Computed values

When a nanosheet of LaOBiS2 (both in-plane lattice constants changed by +3%) is calculated with HSE06@PBE, the ionization potential is 5.76 eV.
We ran PW91 on a sheet of H2MnO2 (+2% biaxial strain in its plane) and found that its ionization potential is 2.25 eV.